Simulation summary

With r²SCAN+rVV10, we obtain for ZnIr2Te4 [Fd-3m] (at 300 K) a phonon frequency below which 50% of the heat is carried of 36 cm-1 and a phonon frequency below which 90% of the heat is carried of 98 cm-1.
With HSE06 + SOC, we obtain for holes in the valence band of WCu2Te4 [I-42m] a Seebeck coefficient at 900 K and a carrier concentration of 1e+18 cm⁻³ of 535 uV/K, a Seebeck coefficient at 900 K and a carrier concentration of 1e+19 cm⁻³ of 436 uV/K, a Seebeck coefficient at 900 K and a carrier concentration of 1e+20 cm⁻³ of 247 uV/K and a Seebeck coefficient at 900 K and a carrier concentration of 1e+21 cm⁻³ of 101 uV/K.
With DFT (r2SCAN), we obtain for Cu9Mg2La [P6_3/mmc] a ħω_p of 3.9 eV, a root-mean-square Fermi velocity of 0.44 ×10⁶ m/s, a logarithmic moment ωln of the Eliashberg function of 14 meV, a coupling-weighted RMS phonon energy of 17 meV, an EPC constant λ × second moment of the phonon energy ⟨ω²⟩ of 92 meV² and a median phonon energy weighted by α²F(ω)/ω of 14 meV.
With DFT (r2SCAN), we obtain for Al5O3N3 [Pmm2] a second-order elastic constant C44 of 54.2 GPa, a second-order elastic constant C55 of 137 GPa and a second-order elastic constant C66 of 27.3 GPa.
With DFT (r2SCAN), we obtain for SnMgCu2Se4 [P-42m] (absolute temperature 300 K) a lattice thermal conductivity along the a axis within a single 100 nm grain of 2.7 W/(m K), a κL along b in a single 100 nm grain of 2.7 W/(m K) and a c-axis lattice thermal conductivity of a single 100 nm grain of 2.1 W/(m K).
With DFT (r2SCAN), we obtain for Cu2SiS3 [Fdd2] an rms vibrational amplitude of copper along a single axis at T = 0 K of 0.053 Å, an rms vibrational amplitude of silicon along a single axis at T = 0 K of 0.048 Å and an rms vibrational amplitude of sulfur along a single axis at T = 0 K of 0.049 Å.
Calculations on ZnK2P2O7 [P4_2/mnm] (absolute temperature 300 K) with DFT (r2SCAN) yield a lattice thermal conductivity κL in the a direction of 1.7 W/(m K), a b-direction phonon thermal conductivity kph of 1.7 W/(m K) and a κL,c of 1.0 W/(m K).
With r²SCAN+rVV10, we obtain for InCdBr3 [Pnma] a gravimetric heat capacity at constant volume (298 K) of 0.263 J g⁻¹ K⁻¹.
With DFT (r2SCAN), we obtain for NiAs-type AlP a 298 K rms displacement ⟨u_c²⟩^(1/2) of aluminum atoms of 0.082 Å, a root-mean-square displacement of aluminum perpendicular to the c axis at 298 K of 0.092 Å, a 298 K rms displacement ⟨u_c²⟩^(1/2) of phosphorus atoms of 0.083 Å and a root-mean-square displacement of phosphorus perpendicular to the c axis at 298 K of 0.073 Å.
With HSE06 + SOC, we obtain for CB electrons in ilmenite-type AgSbO3 a Seebeck coefficient at 600 K and a carrier concentration of 1e+18 cm⁻³ of -420 uV/K, a Seebeck coefficient at 600 K and a carrier concentration of 1e+19 cm⁻³ of -228 uV/K and a Seebeck coefficient at 600 K and a carrier concentration of 1e+20 cm⁻³ of -78 uV/K.
Calculations on ZrNF [P2_1/c] (absolute temperature 300 K) with DFT (r2SCAN) yield a median free path of the heat carriers of 9.4 nm, a median phonon group velocity (heat-carrying modes) of 3.7 km/s and a median τph (heat carriers) of 2.9 ps.
Calculations on YB [Cmcm] with r²SCAN+rVV10 (remark: without LO-TO splitting) yield a maximum zone-center phonon frequency (no LO-TO splitting) of 951 cm-1.